Computed values

Compound  Space group  Method  Result
Nb3P  I-4  r2SCAN  interband part of Im ε(ω) at a photon energy of 3 eV 20; interband part of Im ε(ω) at a photon energy of 5 eV 12
Sc8InS4  I4/m  r2SCAN  interband part of Im ε(ω) at a photon energy of 0.5 eV 49; interband part of Im ε(ω) at a photon energy of 0.75 eV 54; interband part of Im ε(ω) at a photon energy of 1 eV 34; interband part of Im ε(ω) at a photon energy of 1.25 eV 20; interband part of Im ε(ω) at a photon energy of 1.5 eV 14; interband part of Im ε(ω) at a photon energy of 2 eV 12
LaTiAsO  P4/nmm  r2SCAN  optical absorption per unit volume of a small spherical particle in water between 400 and 700 nm 9.3 μm²/μm³; optical absorption per unit volume of a small spherical particle in water between 700 and 1350 nm 11 μm²/μm³
KMo3Se3  P63/m  r2SCAN  formation energy per atom -0.8 eV per atom
Rb2MgZnF6  Fm-3m  r2SCAN  closest Mg–F contact distance 2.02 Å; closest Zn–F contact distance 2.06 Å; closest Rb–F contact distance 2.89 Å
Rb7ZrP4  Pmn21  r²SCAN+rVV10  Vzz(Zr) -1.17 ×10²¹ V/m²; quadrupole asymmetry parameter for zirconium 0.92; Zr NQCC (absolute value) 4.99 MHz; highest nuclear quadrupole resonance frequency of zirconium 1.34 MHz
caledonite Pb5Cu2(CO3)(SO4)3(OH)6  -  r²SCAN+rVV10  formation energy per atom -1.4 eV per atom
NaLiTl2Te2  Ibam  r²SCAN+rVV10  Li NQCC (absolute value) 0.017 MHz; highest nuclear quadrupole resonance frequency of lithium 0.010 MHz; Vzz(Tl) -10.3 ×10²¹ V/m²; quadrupole asymmetry parameter for thallium 0.10; Vzz(Te) 5.02 ×10²¹ V/m²; quadrupole asymmetry parameter for tellurium 0.06
Ni3Pt  Pmmm  r2SCAN  interband part of Im ε(ω) at a photon energy of 0.5 eV 65; interband part of Im ε(ω) at a photon energy of 0.75 eV 40; interband part of Im ε(ω) at a photon energy of 1 eV 37; interband part of Im ε(ω) at a photon energy of 1.25 eV 37; interband part of Im ε(ω) at a photon energy of 1.5 eV 33; interband part of Im ε(ω) at a photon energy of 2 eV 22
MgZr2Nb  C2/m  r2SCAN  Vzz(Mg) -1.51 ×10²¹ V/m²; quadrupole asymmetry parameter for magnesium 0.35; Mg NQCC (absolute value) 7.27 MHz; highest nuclear quadrupole resonance frequency of magnesium 2.13 MHz; Vzz(Zr) 4.91 ×10²¹ V/m²; quadrupole asymmetry parameter for zirconium 0.50
copper(II) tungstate  P21/c  r2SCAN  density-of-states mass of conduction electrons 1.3 m₀; effective DOS Nc (T = 300 K) 3.7e+19 per cm³; E(next same-spin CB) − E(lowest CB) 0.00 eV; hole effective mass mh* 6.9 m₀; valence-band density-of-states effective mass 11 m₀; Nv at 300 K 8.7e+20 per cm³
Ca3Sc2TaN6  C2/m  r2SCAN  density of states at the Fermi energy 0.39 per eV per atom